Simulation summary

[NEVPT2] Ag2HgSiSe2S2 [C2]: position of the ⁴A_2(⁴F) → ⁴T_1(⁴F) band of Co²⁺ = 0.69 eV, Co²⁺ ⁴A_2 → ⁴T_1(P) transition energy = 2.33 eV